Crystal; System; Method; Remark; Result
La in place of Si at the interface of SiO2 on Si(001), rough model; 1.69×10¹⁴ per cm²; DFT-HSE06; "a lone dopant may differ; an idealized interface; this method failed its lab check"; potential step from the dopant (rise of SiO2's bands against Si's) -1.13 eV
interstitial Na at the interface between SiO₂ and Si(001), modelled as graded; 1.69 x 10^14 cm^-2; DFT-r2SCAN; "includes band bending; a lone dopant may differ; an idealized interface; this method failed its lab check"; potential step from the dopant (rise of SiO2's bands against Si's) -1.99 eV
substitutional P at the SiO₂/Si(110) interface, Si site, graded interface model; 1.59 x 10^14 cm^-2; DFT-r2SCAN; "a nearly equal site gives another shift; includes band bending; an idealized interface; this method failed its lab check"; potential step from the dopant (rise of SiO2's bands against Si's) -0.60 eV
substitutional As at the SiO₂/Si(001) interface, Si site, graded interface model; 1.69 x 10^14 cm^-2; DFT-r2SCAN; "a nearly equal site gives another shift; includes band bending; an idealized interface; this method failed its lab check"; potential step from the dopant (rise of SiO2's bands against Si's) -0.73 eV
Sb_Ge at the GeO₂/Ge(001) heterointerface; 1.55 x 10^14 cm^-2; DFT-r2SCAN; "includes band bending; an idealized interface; this method failed its lab check"; potential step from the dopant (rise of GeO2's bands against Ge's) 0.09 eV
Cu as an interstitial at the interface of SiO2 on 4H-SiC(0001); 1.74×10¹⁴ per cm²; DFT-r2SCAN; "includes band bending; an idealized interface; this method failed its lab check"; potential step from the dopant (rise of SiO2's bands against SiC's) -0.23 eV